DFT results

| crystal | symmetry | system | method | remark | result |
|---|---|---|---|---|---|
| InGaSeTe | - | 2D slab | PBEsol | doubtful | ionisation energy 5.45 eV |
| tetragonal TiHfCN | P4/mmm | under biaxial strain of -2.4% in the (100) plane | r2SCAN | - | density of electronic states g(E) within roughly 0.2 eV on either side of the Fermi level 0.279 states/eV per atom; average Fermi velocity 7.011 10⁵ m/s; elastic strain energy 25.97 meV atom⁻¹; average in-plane normal stress (+ tensile, − compressive) -16.20 GPa |